DFT results

Task: estimate the G₀W₀@HSE06 result for monoclinic iron oxide (FeO) [P2_1/c] (start: HSE06).
Answer: band gap by G0W0 from HSE06 2.16 eV, least direct gap within one spin by G0W0 from HSE06 2.43 eV, splitting of the conduction edge between the spins by G0W0 from HSE06 0.09 eV and splitting of the valence edge between the spins by G0W0 from HSE06 0.16 eV

Experimentally, MnO (Fm-3m) has a band gap of 3.7 eV.
Task: estimate the G₀W₀@HSE06 result for hexagonal manganese oxide (MnO) [P6_3/mmc] (start: HSE06).
Answer: band gap by G0W0 from HSE06 2.83 eV, least direct gap within one spin by G0W0 from HSE06 3.08 eV, splitting of the conduction edge between the spins by G0W0 from HSE06 0.00 eV and splitting of the valence edge between the spins by G0W0 from HSE06 0.00 eV

Q: What does G₀W₀@HSE06 give for RuV(BO3)2 [R-3] (start: HSE06)?
A: The band gap by G0W0 from HSE06 is 2.67 eV, the least direct gap within one spin by G0W0 from HSE06 is 2.75 eV, the splitting of the conduction edge between the spins by G0W0 from HSE06 is 1.41 eV and the splitting of the valence edge between the spins by G0W0 from HSE06 is 0.51 eV.

Q: What does G₀W₀@HSE06 give for AgMnF3 [I4/mcm] (start: HSE06)?
A: The band gap by G0W0 from HSE06 is 4.38 eV, the least direct gap within one spin by G0W0 from HSE06 is 4.44 eV, the splitting of the conduction edge between the spins by G0W0 from HSE06 is 0.00 eV and the splitting of the valence edge between the spins by G0W0 from HSE06 is 0.00 eV.